Computed values

| formula | space group | system | theory | volume [Å³ per atom] |
|---|---|---|---|---|
| Mo₂SSe₃ | P-3m1, no. 164 | -1.5% biaxial strain in the (0001) plane | DFT (LDA) | 19 |